First-principles data

DFT-r2SCAN predicts that SrH2SiO4 [I-42d] has a misfit strain ε on Ge(001) (optimal simple match with symmetry preserved) of 11.4 %.
DFT-r2SCAN predicts that Ruddlesden-Popper Ba<sub>2</sub>ZrO<sub>4</sub> [I4/mmm] has a misfit strain ε on Ge(001) (optimal simple match with symmetry preserved) of 4.4 %.
DFT-r2SCAN predicts that tetragonal BaSrB<sub>2</sub>O<sub>5</sub> [P4/nbm] has a misfit strain ε on Ge(001) (optimal simple match with symmetry preserved) of 0.3 %.